Simulation summary

(100)-oriented Ag3CsSe2 surface in C2/m, monoclinic, 15.2 Å thin film | HSE06 | E_vac − E_VBM 4.19 eV
(100)-oriented CuGe2PtSr surface in I-4m2, tetragonal, 10.7 Å thin film | r2SCAN (remark: doubtful) | average DOS within approximately ±0.2 eV of the Fermi level 0.452 states/eV per atom
Cl3Rb in R-3m, rhombohedral | PBE0 | elastic stiffness coefficient c44 0.18 GPa
AlAs4Ga6Sb3 in P1, triclinic, neutral aluminum self-interstitial (Al_{i}), 28 atoms per supercell | HSE06 | calculated E_LUMO − E_HOMO 0.000 eV
AsHfPZr in P-3m1, trigonal, titanium replacing hafnium (TiHf), substituted fraction x = 1/8 | MS-PBEl | average DOS within approximately ±0.4 eV of the Fermi level 0.276 states/eV per atom
Hf3Se4Te2 in C2/m, monoclinic, neutral hafnium vacancy (VHf) (next to 6 Se), relative to the pure elements, supercell of 27 atoms | MACE-MPA-0+D3(BJ) (machine-learned potential) | defect formation energy 5.76 eV
Ba2DyO6Sb in Fm-3m, cubic, molybdenum replacing antimony (MoSb), substituted fraction x = 1/4 | PBEsol | cell length a 8.397 Å | average of the 6 shortest interatomic distances from the doping site 1.961 Å | relative change in volume per atom -0.506 %
GeHf in Fm-3m, cubic, silicon replacing germanium (SiGe), substituted fraction x = 1/16 | r2SCAN | substitution energy 0.17 eV